Simulation summary

With r2SCAN meta-GGA, we obtain for iridium monosilicide (space group Pnma, orthorhombic) (structure type MnP, b < a < c, shear plane (001), shear direction [010], all other σij = 0) a relative volume change at 14% shear strain of -0.1 % and a relative volume change at 17.5% shear strain of -0.4 %.
Calculations on Rh2Si (space group Pnma, orthorhombic) (isostructural with Co2Si, axes chosen so that b < a < c, pulled parallel to [001], only the axial stress nonzero) with r2SCAN meta-GGA yield a dilatation at 15% applied strain in tension of 3.3 %, a dilatation at 17.5% applied strain in tension of 4.0 %, a dilatation at 20% applied strain in tension of 4.7 % and a dilatation at 22.5% applied strain in tension of 5.4 %.
With r2SCAN meta-GGA, we obtain for SrF2 (space group Fm-3m) (fluorite-type structure, in shear on (001) along [100], other stresses relaxed) a relative volume change at 1.4% shear strain of 0.0 %, a relative volume change at 3.5% shear strain of 0.0 %, a relative volume change at 7% shear strain of 0.1 %, a relative volume change at 10.5% shear strain of 0.3 %, a relative volume change at 14% shear strain of 0.5 % and a relative volume change at 17.5% shear strain of 0.8 %.
Calculations on AlTi2C (space group P6_3/mmc, hexagonal) (MAX phase, shear on the (0001) plane in the [2-1-10] direction, all other stress components relaxed) with r2SCAN meta-GGA yield a relative volume change at 1.4% shear strain of 0.0 %, a relative volume change at 3.5% shear strain of 0.1 %, a relative volume change at 7% shear strain of 0.4 %, a relative volume change at 10.5% shear strain of 0.8 %, a relative volume change at 12.2% shear strain of 1.1 % and a relative volume change at 14% shear strain of 1.4 %.
With r2SCAN meta-GGA, we obtain for InAs (space group F-43m) (under a constant hydrostatic pressure of 4 GPa, in tension along [111], other stresses relaxed, stress and strain counted from the hydrostatic state) a dilatation at 25% applied strain in tension of 17.1 %.
With r2SCAN meta-GGA, we obtain for nickel disilicide (space group Fm-3m, cubic) (CaF2 prototype, tensile axis ∥ [111], all other σij = 0) a dilatation at 1% applied strain in tension of 0.5 %, a dilatation at 2.5% applied strain in tension of 1.3 %, a dilatation at 5% applied strain in tension of 2.3 %, a dilatation at 7.5% applied strain in tension of 3.3 %, a dilatation at 10% applied strain in tension of 4.6 % and a dilatation at 12.5% applied strain in tension of 5.9 %.
With r2SCAN meta-GGA, we obtain for silicon carbide (space group F-43m, cubic) ((100) equi-biaxial tensile straining with free Poisson relaxation perpendicular to the plane) a dilatation (V − V0)/V0 at ε_biaxial = 12% of 14.7 %, a dilatation (V − V0)/V0 at ε_biaxial = 14% of 17.0 %, a dilatation (V − V0)/V0 at ε_biaxial = 16% of 19.3 %, a dilatation (V − V0)/V0 at ε_biaxial = 18% of 21.7 %, a dilatation (V − V0)/V0 at ε_biaxial = 20% of 23.5 % and a dilatation (V − V0)/V0 at ε_biaxial = 22% of 24.7 %.
Calculations on an ordered alloy with Te substituting for 1 of 16 Si atoms in silicon (space group Fd-3m, cubic) (Si15Te (R3m), uncharged cell, stretched in the [111] direction with all other strains free to relax) with r2SCAN meta-GGA (remark: the cell distorts with no load, and only one orientation of that was followed; a metastable form, as the cell has a lower one with no load) yield a dilatation at 15% applied strain in tension of 10.6 %, a dilatation at 16.2% applied strain in tension of 11.8 %, a dilatation at 16.9% applied strain in tension of 12.5 %, a dilatation at 17.2% applied strain in tension of 12.8 % and a dilatation at 17.5% applied strain in tension of 13.2 %.